Computed values

Compound  Case  Functional  Remark  Energy change on moving Y from the middle of the film to this layer (negative if favorable) [eV per Y]
a free-standing (-111) film of 6 cation layers cut from monoclinic (P21/c) Hf0.5Zr0.5O2  Hf and Zr in alternate planes, bare, doped with 2 Y for Hf and 1 O vacancy per 44 Å² cell, dopants in the second cation layer  LDA on r2SCAN+rVV10 geometries  the same calculation in r2SCAN+rVV10 missed its lab check; includes a move of the O vacancy to the surface  -0.587
a free-standing (101) film of 6 cation layers cut from tetragonal (P42/nmc) ZrO2  indexed on a 3.6 × 3.6 × 5.2 Å cell, bare, doped with 2 Y for Zr and 1 O vacancy per 45 Å² cell, dopants in the outermost cation layer  PBEsol on r2SCAN+rVV10 geometries  the same calculation in r2SCAN+rVV10 missed its lab check; the doped film is only metastable with the dopants in the middle  -0.463
vacuum-separated HfO2 (-111) slab containing 6 cation layers and constructed from the monoclinic structure (space group P21/c)  bare, doped with 1 Y for Hf and 1 interstitial H per 44 Å² cell, dopants in the outermost cation layer  one-shot HSE06 on r2SCAN+rVV10 orbitals and geometries  the same calculation in r2SCAN+rVV10 missed its lab check  -1.943